Calculated properties

Calculations on interstitial N at the coincidence interface of Al3Sc(111) with Si-terminated 3C-SiC(111) (solute at its lowest-energy site, one per 1.16 nm², with SiC strained 4.1% and 4.1% to fit a 4:13 surface-cell match at 13.9° rotation) with r²SCAN (remark: an idealized interface, with no sites tried inside the SiC) yield a distance from the N solute to the nearest Si atom of 1.73 Å, a distance from the N solute to the nearest Al atom of 1.85 Å, a distance from the N solute to the nearest Sc atom of 2.10 Å, a q$_{Bader}$ of the N solute of -2.42 e and a Voronoi cell volume of the N solute of 10.7 Å3.